Within r2SCAN, a Ga atom (bonded to 4 O; 3.74 Å from the defect) at interstitial H (charge -1; as H on metal; nearest metals Ga at 1.5 Å, Zn at 2.3 Å, Ga at 3.1 Å, Ga at 3.2 Å and Ga at 3.2 Å) in In-Ga-Zn oxide (amorphous, 1:2:1 metal atomic ratio) (remark: such values missed their lab check; a learned potential made the glass; usually not the lowest form at this charge) is found to have a C_Q(⁷¹Ga) of -21.6 MHz and a quadrupolar asymmetry parameter ηQ of 0.78.
Mo at the Cu/TiN coincidence phase boundary with (111) planes facing each other and Ti-terminated TiN (1 solute per 0.66 nm², 4:3 surface unit cell match, twist angle 30°, TiN strain -2.4% and -2.4%) was studied in r2SCAN (remark: not checked against measurements; an idealized interface, with no sites tried inside the TiN; the conductor would break within itself first), where its free-surface segregation energy of a substitutional solute in bulk copper, segregated to the TiN fracture surface (negative if bound) equals 0.04 eV.
An O atom (of a hydroxyl; neighbours Zn at 2.00 Å (which has 4 O), Zn at 2.04 Å (4 O), In at 2.46 Å (6 O); H at 0.995 Å; 1.0 Å from the defect) at interstitial H (charge +1; as a hydroxyl; nearest metals Zn at 2.5 Å, Zn at 2.5 Å, Zn at 2.6 Å, In at 2.7 Å and In at 3.2 Å) in amorphous In-Ga-Zn oxide (In:Ga:Zn = 2:1:3) (1 eV broadening, energy scale calibrated to ZnO's measured peak) was studied in r2SCAN with half a core hole (remark: not checked against measurements; a learned potential made the glass; includes a lasting rearrangement of the glass), where its cross section at the 1st of 2 maxima in the O K-edge NEXAFS spectrum equals 0.94 Mb and its O K-edge absorption cross section at the 2nd of 2 peaks equals 1.43 Mb.
The (H(i) + H(i)) complex in theta-Al2O3 (charge -1, spin 1/2, about C1 symmetry, nucleus: Al with 4 O at 1.76 to 1.83 Å and 1 H at 2.00 Å, 2.0 Å from the atom with the most spin) was studied in HSE06 (remark: this charge is never the stable one), where its aluminum-27 nuclear quadrupole coupling eQV_zz/h equals 5.96 MHz, its electric field gradient asymmetry parameter equals 0.60, its Voronoi atomic spin population ρ equals 0.032 electrons, its PAW-sphere s spin population of the atom equals 0.002 electrons, its site-projected net spin of p character (PAW sphere) equals 0.012 electrons and its d-projected spin magnetization within the atom's PAW sphere equals 0.013 electrons.
Within r2SCAN, an O atom (bonded to 3 In; 2.85 Å from the defect) at interstitial H (charge -1; as a hydroxyl; nearest metals In at 2.7 Å, In at 2.8 Å, In at 2.9 Å, In at 3.2 Å and In at 3.7 Å) in In2O3 in the amorphous phase (remark: such values missed their lab check; a learned potential made the glass; metals trap two of the electrons, and in HSE06 such forms are almost never as stable as charge +1) is found to have a C_Q (e²qQ/h) of ¹⁷O of 4.66 MHz and a quadrupolar asymmetry parameter ηQ of 0.45.
Within PBEsol on r2SCAN+rVV10 geometries, a shorted ferroelectric capacitor with P4mm PbTiO3(001) meeting the terminal Co plane of CoAl(001) at both interfaces (16 cation-plane slab terminated by TiO2 at the bottom and PbO at the top, CoAl electrodes (CsCl structure type) strained in-plane to the film, abrupt interfaces, single-domain polarization) (remark: not checked against measurements; carriers spilled into the film in r2SCAN+rVV10, so barriers and fields reflect a pinned band edge, not the interface; sensitive to spin) is found to have an interface-averaged electron Schottky barrier in the up-polarized state minus that in the down-polarized state of 0.15 eV.
An O atom (neighbours Ga at 1.90 Å (which has 4 O), Ga at 1.92 Å (4 O), Zn at 1.98 Å (4 O), In at 2.39 Å (6 O)) in amorphous InGaZnO4 generated with a cooling rate of 3 K/ps (melt-quench model no. 8, without defects, 1 eV smearing, energy calibration from the experimental ZnO peak position) was studied in LAK with a full core hole on r2SCAN geometries (remark: not checked against measurements; a learned potential made the glass), where its cross section at the 1st of 2 maxima in the O K-edge NEXAFS spectrum equals 1.36 Mb and its O K-edge absorption cross section at the 2nd of 2 peaks equals 0.97 Mb.
Within ωB97X-D3(BJ), the reactant complex of the gas-phase reaction MoH2Cp2 + SiCl(OSiH3)3 → MoHCp2Cl + SiH(OSiH3)3 (singlet; second reactant: a molecular model of a chloride; surface modeled: silica) is found to have a relative entropy at 298 K and 1 bar (vs. separated reactants) of -191.5 J/(mol K) and an overall charge on the first reactant's atoms by Hirshfeld (stockholder) partitioning of 0.06 e.
Within PBEsol, monolayer MoSe2 with an adsorbed In_5 cluster (no chemical reaction with the support) (remark: the same calculation in r2SCAN+rVV10 missed its lab check; a larger cell may hold a lower, longer shape) is found to have a heaped or upright minus flat-lying energy difference of -0.01 eV.
A gain peak (mostly the C-C stretch of CH bonded to two C and Mo) in the infrared difference spectrum (after less before, reacting groups only, field normal to the surface, 20 cm-1 line width) of the step aniline → NHPh* + H* (aniline dissociates at a bond to H) on clean (110) surface of molybdenum (cell area 1.1 nm²) was studied in r2SCAN+rVV10 (remark: such values missed their lab check in r2SCAN+rVV10; the product may have lower forms), where its harmonic normal-mode frequency equals 1432 1/cm.
Within r2SCAN+rVV10, La in place of Hf paired with a vacancy of O at the 180° domain wall on (110) in polar orthorhombic (Pca21) Hf0.5Zr0.5O2 (with the tetragonal pattern reversed and the polar layers in register, cations ordered in planes that alternate along c, charge +1, defect at (0, 0, 0) and (0.25, -0.25, -0.25) of the non-polar parent's cell, 3-fold O site, one defect per 74 Å² of wall) (remark: not checked against measurements; the defect changes its form as the wall passes; uncorrected for its images' field, which can attract the wall) is found to have an absolute energy difference between the two domains of 0.279 eV.
Within rev-vdW-DF2, the band of the Si-H stretch of SiH2 bonded to Cl and Ge (2 modes per cell) at the reacting site after the step SiH3Cl(g) → SiH2Cl* + H* (at the two atoms of one dimer (bare Si and bare Ge)) on clean Si(001)-(2×1) surface (cell area 2.4 nm²) (remark: the product may have lower forms) is found to have a mean length of the bonds involved in the stretch of 1.495 Å.